the transition state in the aqueous cleavage of the Si-H bond of SiH(SiH3)2-H (a cluster model of silicon) by water (1 further explicit water, in pure water, direct path with no adduct; at this point: Si-O forms, Si-H breaks and 2 H transfers) was studied in ωB97M-V/SMD//B3LYP-D4, where its Si-H WBO (bond to leaving group) equals 0.45, its IAO charge on the central Si atom equals 0.56 e, its IAO atomic charge on the departing H atom equals -0.32 e and its Wiberg bond order (WBO) of the forming silicon–oxygen bond equals 0.59.
Within ωB97M-V/SMD//B3LYP-D4, the intermediate in the aqueous oxidation of the Si-H bond of Si(GeH3)2(OH)-H (a cluster model of SiGe) by H2O2 (3 further explicit waters, etchant at 1 mol/L, multistep oxidation; at this point: adduct) is found to have a Si-H WBO (bond to leaving group) of 0.78, an IAO charge on the central Si atom of 0.83 e and an IAO atomic charge on the departing H atom of -0.26 e.
Within ωB97M-V/SMD//B3LYP-D4, the intermediate in the aqueous cleavage of the Si-H bond of Si(SiH3)2(OH)-H (a cluster model of silicon) by water (3 further explicit waters, in pure water, associative path; at this point: adduct) is found to have a Si-H WBO (bond to leaving group) of 0.75, an IAO charge on the central Si atom of 0.79 e and an IAO atomic charge on the departing H atom of -0.28 e.
the intermediate in the aqueous cleavage of the Si-H bond of Si(SiH3)3-H (a cluster model of silicon) by OH⁻ (3 further explicit waters, etchant at 1 mol/L, associative path; at this point: adduct) was studied in ωB97M-V/SMD//B3LYP-D4, where its Si-H WBO (bond to leaving group) equals 0.88, its IAO charge on the central Si atom equals 0.41 e, its IAO atomic charge on the departing H atom equals -0.16 e and its new-bond Si–O Wiberg index equals 0.40.